Compound	Symmetry	Functional	B0 [GPa]
Cu4Zn2Si2SeS7	Pm, No. 6	PET-OMAD-S (machine-learned potential)	85